Calculated properties

1. NiCl<sub>2</sub>, two-dimensional structure, under an in-plane biaxial strain of -1.2%: DFT-r2SCAN (remark: without LO-TO splitting) ω<sub>max</sub>(Γ) 295 cm^-1